First-principles data

| Formula | Symmetry | Method | Result |
|---|---|---|---|
| ZnFeSi₄O₁₀ | P4/ncc, no. 130 | HSE06 | theoretical minimum direct energy gap 4.25 eV |
| Sr₂Ca₅ | C2/c, no. 15 | r2SCAN | theoretical energy band gap 0.00 eV |
| KMnPuCl₆ | P-31c, no. 163 | r2SCAN+U | band center ε_5f − E_VBM of occupied Pu states -0.55 eV; occupation n_3p per Cl atom 5.5; band center ε_3p − E_VBM of occupied Cl states -2.78 eV |
| CrRhGeO₆ | P4₂nm, no. 102 | r2SCAN+U | C11 312 GPa; C12 225 GPa; C13 165 GPa; C33 511 GPa; C44 135 GPa; C66 234 GPa |